Simulation summary

Experiment gives bulk HfO2 (monoclinic, P21/c) a band gap of 5.8 eV. We ran HSE06 on a (001)-oriented monoclinic HfO2 surface (P2_1/c, No. 14) (10.5 Å film) (remark: doubtful: the cells may differ in a second way, such as a distortion that only some of them made, so their differences needn't come from the stated change) and found that its theoretical band gap is 5.79 eV.